First-principles data

LDA predicts that orthorhombic gallium aluminum arsenide GaAl2As3 (Pmn2_1) has a hole effective mass mh* harmonically averaged over directions of 0.193 mₑ.
revTPSS gives trigonal Al4P3As (P3m1) a hole effective mass mh* harmonically averaged over directions of 0.388 mₑ.
r2SCAN predicts that rhombohedral Ba3SiGe2O9 (R-3m) has a hole effective mass mh* harmonically averaged over directions of 2.187 mₑ, a shear modulus (VRH average) of 80.50 GPa, a polycrystalline Young's modulus (Hill) of 201.3 GPa, an elastic tensor component C11 of 244.1 GPa, an elastic tensor component C12 of 84.73 GPa and an elastic tensor component C13 of 51.23 GPa.
r2SCAN predicts that rhombohedral AlMgZnSbO6 (R3) has a hole effective mass mh* harmonically averaged over directions of 1.998 mₑ and a formation energy referenced to the R3 phases of AlZn2SbO6 and AlMg2SbO6 of 3.169 meV per atom.
HSE06 gives orthorhombic Sn3Si3N8 (Imm2) a hole effective mass mh* harmonically averaged over directions of 0.717 mₑ, a shear modulus (VRH average) of 130.7 GPa, a polycrystalline Young's modulus (Hill) of 332.8 GPa, a Poisson's ratio (Voigt–Reuss–Hill average) of 0.273, an empirical Vickers hardness estimate of 19.73 GPa and an isotropic aggregate VP of 8.224 km s⁻¹.
rVV10 predicts that trigonal Pb4Cd2Se5Te (P-3m1) (remark: doubtful: the gap is so narrow that the bands may be inverted) has a hole effective mass mh* harmonically averaged over directions of 0.199 mₑ.
HSE06 predicts that Rb2Na2Pb4Sb3As (Cm) has a hole effective mass mh* harmonically averaged over directions of 0.372 mₑ and a formation energy referenced to the P3m1 phases of RbNaPb2As2 and RbNaPb2Sb2 of 3.370 meV per atom.
LDA predicts that cubic hafnium iridium rhodium arsenide Hf4IrRh3As4 (P-43m) has a hole effective mass mh* harmonically averaged over directions of 0.219 mₑ and a formation energy referenced to the F-43m phases of HfRhAs and HfIrAs of 0.301 meV per atom.
r2SCAN predicts that monoclinic Ga3Al2N2P3 (Cm) has a hole effective mass mh* harmonically averaged over directions of 0.409 mₑ.
MS1 predicts that a 2D slab of orthorhombic tungsten molybdenum telluride WMoTe4 (Cmm2) (1L) has a hole effective mass mh* harmonically averaged over directions of 0.478 mₑ.
HLE16 gives trigonal potassium lithium palladium chloride KLiPdCl6 (P312) (remark: doubtful) a hole effective mass mh* harmonically averaged over directions of 7.626 mₑ.
PBEsol+D3(BJ) predicts that Na2AgCl3 (Immm) (remark: doubtful) has a hole effective mass mh* harmonically averaged over directions of 1.492 mₑ.
HSE06 gives monoclinic Sc2SbAsO6 (Pm) a hole effective mass mh* harmonically averaged over directions of 2.955 mₑ and a formation energy referenced to the R3m phases of ScAsO3 and ScSbO3 of 3.077 meV per atom.
r2SCAN gives trigonal KPtO6I (P312) (remark: doubtful) a hole effective mass mh* harmonically averaged over directions of 8.480 mₑ.
r2SCAN+D4 gives tetragonal Ca3Al2O6 (C3A) (I4/mmm) a hole effective mass mh* harmonically averaged over directions of 1.033 mₑ.
r2SCAN+D3(BJ)-ATM gives monoclinic barium thorium copper selenide Ba2ThCu2Se5 (C2/m) a hole effective mass mh* harmonically averaged over directions of 0.587 mₑ.
mBEEF predicts that tetragonal cesium lithium cadmium telluride CsLiCdTe2 (I-4m2) has a hole effective mass mh* harmonically averaged over directions of 0.574 mₑ.
TPSS gives rhombohedral francium potassium iodide FrKI2 (R-3m) a hole effective mass mh* harmonically averaged over directions of 1.273 mₑ.
r2SCAN+D3(BJ) predicts that hexagonal InGaSeTe (P6_3mc) has a hole effective mass mh* harmonically averaged over directions of 0.236 mₑ.
r2SCAN gives monoclinic strontium technetium oxide SrTcO3 (C2/m) (remark: doubtful) a hole effective mass mh* harmonically averaged over directions of 2.312 mₑ.
SCAN+rVV10 predicts that InGaSe2 (C2/m) has a hole effective mass mh* harmonically averaged over directions of 0.283 mₑ.
r2SCAN gives NaAlSnPbO6 (R3) a hole effective mass mh* harmonically averaged over directions of 3.146 mₑ and a formation energy referenced to the R3 phases of NaAlPb2O6 and NaAlSn2O6 of -7.443 meV per atom.
PBEsol gives monoclinic magnesium lead selenide MgPb4Se5 (C2/m) a hole effective mass mh* harmonically averaged over directions of 0.158 mₑ, a shear modulus (VRH average) of 28.39 GPa, a polycrystalline Young's modulus (Hill) of 72.37 GPa, a Poisson's ratio (Voigt–Reuss–Hill average) of 0.275 and an isotropic aggregate VP of 3.439 km s⁻¹.
r2SCAN gives K2SiAsP (Ima2) a hole effective mass mh* harmonically averaged over directions of 0.932 mₑ, a shear modulus (VRH average) of 13.03 GPa, a polycrystalline Young's modulus (Hill) of 33.32 GPa, a formation energy referenced to the Ibam phases of K2SiP2 and K2SiAs2 of 2.823 meV per atom, a Poisson's ratio (Voigt–Reuss–Hill average) of 0.279 and an isotropic aggregate VP of 4.138 km s⁻¹.
TASK gives a 2D slab of monoclinic Ga2SeS (Pm) (1L) (remark: doubtful) a hole effective mass mh* harmonically averaged over directions of 3.524 mₑ.
PBEsol predicts that CdMg3Zn2O6 (Cm) (remark: doubtful) has a hole effective mass mh* harmonically averaged over directions of 1.100 mₑ.
LDA (VWN) predicts that monoclinic Te2AsPS (C2/m) has a hole effective mass mh* harmonically averaged over directions of 0.270 mₑ.
PBEsol gives orthorhombic lanthanum scandium lutetium sulfide LaScLu2S6 (Pmn2_1) a hole effective mass mh* harmonically averaged over directions of 0.591 mₑ and a formation energy referenced to the Pnma phases of LaLuS3 and ScLuS3 of 7.405 meV per atom.
PBEsol gives rhombohedral cesium gold arsenide Cs5AuAs2 (R-3m) a hole effective mass mh* harmonically averaged over directions of 0.626 mₑ, a shear modulus (VRH average) of 6.70 GPa, a polycrystalline Young's modulus (Hill) of 17.76 GPa, an elastic tensor component C11 of 30.08 GPa, an elastic tensor component C12 of 14.93 GPa and an elastic tensor component C13 of 5.73 GPa.
PBEsol predicts that triclinic Cu3AgHg2Si2S8 (P1) (remark: doubtful) has a hole effective mass mh* harmonically averaged over directions of 0.417 mₑ.
r2SCAN+D3(BJ) gives monoclinic In2Po5 (C2/m) a hole effective mass mh* harmonically averaged over directions of 0.441 mₑ.
r2SCAN predicts that monoclinic indium gallium aluminum oxide InGaAl2O6 (C2/c) has a hole effective mass mh* harmonically averaged over directions of 1.205 mₑ.